Simulation summary

CaMg4Zn (space group #51), (2 1 1) surface plane | r²SCAN | surface energy γ 0.7 J/m^2
Li2ZnSnS4 (space group #7) | r2SCAN+rVV10 | mass density 3.21 g/cm3 | decomposition energy ΔEd (compound minus competing phases) -5 meV/atom | atomization energy per atom 3.64 eV/atom; vs observed: Li2ZnSnS4 (phase not stated): density = 3.173 g/cm³ (calculated from X-ray cell)